First-principles data

MgZnO2 (Pmc21), Na on Mg's site, an ordered alloy by r2SCAN → number of unpaired electrons (q = 0) 1, number of unpaired electrons (q = -1) 0.0
ordered In<sub>0.25</sub>Al<sub>0.75</sub>P (No. 215), Ge substitutional on In, atomically ordered alloy by r2SCAN → number of unpaired electrons (q = +1) 0.0, number of unpaired electrons (q = 0) 1